trigonal ordered In₀.₅Ga₀.₅Bi (11-20) surface in P3m1, d_slab = 4.7 Å | GGA-PBE | electron affinity: 3.50 eV
ordered GaSe₀.₅S₀.₅, ultrathin sheet | HSE (remark: doubtful) | electron affinity: 3.47 eV
orthorhombic TiWO₅ (100) surface in Pmn2₁, d_slab = 5.7 Å | r²SCAN | electron affinity: 5.25 eV
monoclinic BiSb₃Se₂Te₄ in Cm, ultrathin sheet, 2-layer stack | DFT-LDA | electron affinity: 4.67 eV
ordered InTe₀.₅Se₀.₅, P substituting for Te in a sheet, P doping level: 25% | GGA-PBE (remark: doubtful) | electron affinity: 5.28 eV
fluorite-type strontium difluoride (111) surface, d_slab = 9.9 Å | r²SCAN | electron affinity: 0.89 eV
orthorhombic zinc germanium dinitride (100) surface in Pna2₁, d_slab = 5.5 Å | GGA-PBEsol | electron affinity: 4.13 eV
carobbiite (potassium fluoride), (110) slab, d_slab = 9.4 Å | PBE+D3(BJ) | electron affinity: 0.94 eV
Ti2NCl in P-6m2, (11-20) surface, 4.5 Å film | DFT-LDA | electron affinity: 4.27 eV
Hf2TiSnS8 in P2/m, sheet, 1 layer | HSE | electron affinity: 5.54 eV
disodium sulfate-V (010) surface, d_slab = 4.9 Å | rSCAN | electron affinity: 1.53 eV
orthorhombic Si₂CN₄ (100) surface in Aea2, d_slab = 13.8 Å | HSE06@PBE | electron affinity: 2.31 eV
TiSn3S7Se, sheet | r²SCAN | electron affinity: 5.98 eV
monoclinic ordered Ga₀.₅Al₀.₅As (010) surface in Cm, d_slab = 4.0 Å | DFT-LDA | electron affinity: 3.83 eV
rhombohedral PbSnSSe (11-20) surface in R3m, d_slab = 4.2 Å | PBE0@PBE | electron affinity: 2.88 eV
tetragonal zinc(II) chloride (110) surface in I-42d, d_slab = 6.2 Å | HSE06@PBE | electron affinity: 3.40 eV